DFT results

- C7H3F2Bi (space group P21/m): rVV10 volume per atom 13.4 Å³ per atom
- Hf2ZrN (space group Cmmm): PET-MAD-S 1.6 (machine-learned potential) bulk modulus K 124 GPa